Simulation summary

gaseous SiF3(OPh)⁺, doublet, cation of: trifluoro(phenoxy)silane by ωB97X-D3(BJ) -> Hirshfeld spin population on the phenoxo ligand 0.98
gaseous InMe2(OPh)⁺, doublet, cation of: dimethyl(phenoxo)indium by ωB97X-D3(BJ) -> Hirshfeld spin population on the phenoxo ligand 0.99